Calculated properties

Y6Cu6InGe2 in C2/m; AM05; density of states within about 0.4 eV of the Fermi energy: 0.653 states/eV per atom
stannite CCdTS in I-42m, Er-on-Cd substitution, 1 in 4; GGA-PBEsol (remark: doubtful); total spin moment ms of the cell: 2.331 μ_B; largest local spin magnetic moment μ_spin: 2.406 μ_B
CaGe2P2 in R-3m, Sb substituting for Ge, 1 in 14; HSEsol; density of states within about 0.4 eV of the Fermi energy: 0.154 states/eV per atom
CaCo6As4 in P-6m2; r²SCAN; a-axis length: 6.769 Å; unit-cell parameter c: 3.607 Å
CdNiC2O6 in R-3, Pt-on-Ni substitution, 1 in 7; LDA+U; computed largest energy gap near the Fermi level: 1.325 eV; computed HOMO-LUMO gap: 1.325 eV
LaScAgGa in F-43m, neutral antisite Sc on the La sublattice, 32-atom cell, from the pure elements; GGA-PBEsol; E_form: -0.34 eV
(11-20) CoPt2Ni surface in R-3m, 8.0 Å film; r²SCAN; average nearest-neighbor distance ⟨dNN⟩: 2.528 Å; film thickness t from the outermost nuclear positions: 6.650 Å; closest atom–atom distance: 2.443 Å
Nb5Ru3 in P4/mmm; r²SCAN; density of states within about 0.4 eV of the Fermi energy: 1.074 states/eV per atom
Ga3B2As5 in Imm2; r²SCAN; a-axis length: 3.728 Å; cell length b: 18.65 Å; unit-cell parameter c: 5.394 Å
HfTiZr2S8 in C2; HSE06+D3; median of the optical transition energies: 5.128 eV; formation energy referenced to the C2/c phases of HfZrS4 and TiZrS4: 4.574 meV per atom
aluminium arsenide, Fe-on-Al substitution, 1 in 27; r²SCAN; total spin moment ms of the cell: 5 μ_B; largest local spin magnetic moment μ_spin: 3.571 μ_B
SrRuCuO5 in C2/c, neutral Sr-site vacancy, 32-atom cell, from the pure elements; r²SCAN; E_form: 8.14 eV